r²SCAN+DMFT at 1200 K with a fixed double counting, paramagnetic predicts that rhombohedral Co3MnHf2 (#166) (double counting: fixed, kelvin: 1200) has a charge gap of the paramagnetic DMFT solution of 0.0 eV and a maximum instantaneous local moment along a single axis (DMFT) of 2.50 Bohr magnetons.
r2SCAN predicts that cubic Al6Zn6NiGe4P12 (#217) has a net magnetic moment μ of 0.00 Bohr magnetons per atom.